Computed values

1. single-layer ZrSe2/Ta(100): r2SCAN+rVV10 with HSE06 band edges (remark: the sheet didn't stay whole; this method failed a lab check: a barrier's change between two contacts, against spectra) ΦBn 0.631 eV, ΦBp 0.411 eV
2. P63/mmc Ti2GaC(0001) on Pm-3m LaB6(111): r2SCAN+rVV10 separation work 3.86 J m⁻², minimum atom–atom distance between film and substrate 2.40 Å, ΔΦ (Ti2GaC relative to LaB6) 0.835 eV
3. orthorhombic LaRh(010) on cubic SrTiO3(100): r2SCAN+rVV10 minimum atom–atom distance between film and substrate 2.69 Å, interfacial dipole -1.25 eV
4. a-Mg0.8Nd0.2O1.1/4H-SiC: dielectric-dependent PBE0 (remark: a learned potential made the glass; 4f levels left out) theoretical gate dielectric bandgap 5.48 eV
5. cubic ZnFe2O4(100) deposited on cubic InP(100): r2SCAN+rVV10 with HSE06 band edges VBM of ZnFe2O4 relative to InP -0.947 eV, CBM of ZnFe2O4 relative to InP 0.559 eV
6. cubic Si(110) deposited on hexagonal YSF(0001), lattice match 2: r2SCAN+rVV10 with HSE06 band edges VBM of Si relative to YSF 1.58 eV, CBM of Si relative to YSF -0.838 eV
7. hexagonal Ti3AlC2(0001) on rhombohedral PdCoO2(01-15): r2SCAN+rVV10 separation work 4.90 J m⁻², minimum atom–atom distance between film and substrate 1.90 Å, ΔΦ (Ti3AlC2 relative to PdCoO2) -1.11 eV
8. monoclinic La2 Sn1 Te1 (C2/c): r2SCAN+rVV10 volume 34.9 Å3/atom
9. Pb(111) deposited on HfN(110): r2SCAN+rVV10 ideal work of separation (W_sep) 1.93 J m⁻², work of adhesion (capped at twice the metal surface energy) 0.931 J m⁻², contact angle θ 0 degrees, equilibrium interfacial distance d0 2.54 Å
10. Fd-3m NdMg2(110) on F-43m SiC(110): r2SCAN+rVV10 (remark: this method failed a lab check: work of separation) separation work 2.95 J m⁻²
11. tetragonal La2O2Te(103) on cubic DyNiSb(110): r2SCAN+rVV10 separation work 0.982 J m⁻², minimum atom–atom distance between film and substrate 2.21 Å, interfacial dipole -0.558 eV
12. monolayer HfS2 on NbN(100): r2SCAN+rVV10 with HSE06 band edges (remark: this method failed a lab check: a barrier's change between two contacts, against spectra) ΦBn 0.251 eV, ΦBp 1.80 eV
13. orthorhombic K2PtS2(011) deposited on cubic NaCl(100): r2SCAN+rVV10 with HSE06 band edges VBM of K2PtS2 relative to NaCl 3.88 eV, CBM of K2PtS2 relative to NaCl -0.399 eV
14. cubic Al(111) on rhombohedral Ge4As2Te7(0001): r2SCAN+rVV10 minimum atom–atom distance between film and substrate 2.86 Å, interfacial dipole -0.370 eV
15. orthorhombic NiSi(111) on monoclinic Mg3P2O8(011): r2SCAN+rVV10 (remark: this method failed a lab check: work of separation) separation work 0.633 J m⁻²
16. amorphous SiO2/HfO2 with an oxide layer of Y: r²SCAN (remark: a learned potential made the glass) shift in threshold voltage -0.468 V, thickness increase 2.57 Å, excess energy per cation over the crystalline oxide -0.048 eV
17. N1 Ti1: PBEsol shear modulus G 203 GPa, Young modulus 497 GPa [experiment: shear modulus 210 GPa (polycrystal, 298 K), Young's modulus 343 GPa]
18. alpha-Ga4GeO8 (C2/m): r²SCAN total magnetic moment per atom 0.00 Bohr magnetons per atom
19. Im-3m W(100) on C2/c BiVO4(010): r2SCAN+rVV10 minimum atom–atom distance between film and substrate 1.93 Å, interfacial dipole -1.08 eV
20. cubic Ag(100)/tetragonal BaWO4(001) stack: r2SCAN+rVV10 with HSE06 band edges (remark: this method failed a lab check: a barrier's change between two metals on one substrate) ΦBn 1.72 eV, ΦBp 4.50 eV
21. Pnma MoGe2(101) on Pmc21 AlInN2(010) [wurtzite (10-10)]: r2SCAN+rVV10 with HSE06 band edges (remark: this method failed a lab check: a barrier's change between two metals on one substrate) ΦBn 0.761 eV, ΦBp 1.75 eV
22. tetragonal V5Si3(110) on cubic NdCd(110): r2SCAN+rVV10 separation work 2.70 J m⁻², minimum atom–atom distance between film and substrate 2.67 Å, ΔΦ (V5Si3 relative to NdCd) 0.625 eV
23. hexagonal ZrNi3(10-10) on hexagonal GaN(10-10): r2SCAN+rVV10 minimum atom–atom distance between film and substrate 2.09 Å, interfacial dipole -1.17 eV
24. cubic Ca3BiN(100) deposited on monoclinic LiTa3O8(010): r2SCAN+rVV10 with HSE06 band edges VBM of Ca3BiN relative to LiTa3O8 4.59 eV, CBM of Ca3BiN relative to LiTa3O8 0.390 eV